formula; case; theory; remark; core-level C 1s binding-energy shift (relative to C bonded to H, 2 C and Y in gaseous YCp3) [eV]
silanol-terminated SiO2 (α-cristobalite, (101) face) with 4.9 single ≡Si–OH sites per nm²; "C atom (in C10H10O3Y; bonded to H, 2 C and Y; C-C 1.40 Å, C-Y 2.64 Å) of the adsorbed product of the step O-Y(C5H5)2* + O3 → O-Y(C5H5)(C5H5O3)* (earlier: YCp3 binds at O-H and loses Cp as CpH), areal coverage of 0.61 per square nanometer"; PBEsol ΔSCF on r2SCAN+rVV10 geometries; "not checked against measurements; the product may have lower forms"; 0.51